DFT results

* Sr2NbO4 (#139), at a pressure of 5 GPa: TM density of states within about 0.2 eV of the Fermi level 0.402 states/eV per atom